Simulation summary

- Ag2Au8Si [Imm2]: DFT-r2SCAN energy of formation -0.01 eV/atom
- Sr2MnO3Cl [P4/nmm]: r²SCAN+U interband ε2 (0.5 eV) 3.3, interband ε2 (0.75 eV) 2.0, interband ε2 (1 eV) 1.9, interband ε2 (1.25 eV) 2.2, interband ε2 (1.5 eV) 1.1, interband ε2 (2 eV) 0.93
- Ba3Pt4In2Ga2 [P-3m1]: DFT-r2SCAN plasma frequency 4.05 eV, rms Fermi velocity 5.76 ×10⁵ m/s, resistivity times mean free path 19.0 ×10⁻¹⁶ Ω m², lowest plasma frequency 3.26 eV, highest plasma frequency 4.39 eV, resistivity times mean free path along best axis 15.7 ×10⁻¹⁶ Ω m²
- La6MgIn5 [Cmmm]: DFT-r2SCAN field gradient Vzz (Mg) -0.15 ×10²¹ V/m², field gradient's asymmetry (Mg) 0.42, quadrupole coupling size (Mg) 0.732 MHz, highest NQR line (Mg) 0.213 MHz
- Ti2Pd2GaSb [I-42d]: r²SCAN shifted to the HSE06 gap calculated onset above band gap 0.31 eV, onset of direct absorption at 10 per μm 1.48 eV, direct absorption at 589 nm 75 per μm, efficiency of an ideal solar cell 0.5 μm thick by direct absorption 21.0 %
- C10H12N4O5 [P-1]: r²SCAN+rVV10 energy above hull 159 meV/atom, cohesive energy 4.90 eV/atom, density 1.69 g/cm³
- CoInZrSe3 [Cmcm]: DFT-r2SCAN calculated least direct gap 0.39 eV
- TmRu2 [P63/mmc]: DFT-r2SCAN colour CIELAB (L*) 84, colour CIELAB (a*) 0.00, colour CIELAB (b*) 3, colour CIELAB (C*) 3
- Sr2ZrF8 [C2/m]: DFT-r2SCAN volume 13.4 Å³/atom
- Sc2Co3Ru [P63/mmc]: DFT-r2SCAN states at the Fermi level 0.81 per eV per atom
- C26H42Cl4N4O [P1]: r²SCAN+rVV10 energy of formation -0.22 eV/atom
- Mg3Ga12Sn [P4/mmm]: DFT-r2SCAN states at the Fermi level per eV per atom of its element (Ga 4s) 0.11, states at the Fermi level per eV per atom of its element (Ga 4p) 0.28, states at the Fermi level per eV per atom of its element (Sn 5s) 0.083, states at the Fermi level per eV per atom of its element (Sn 5p) 0.34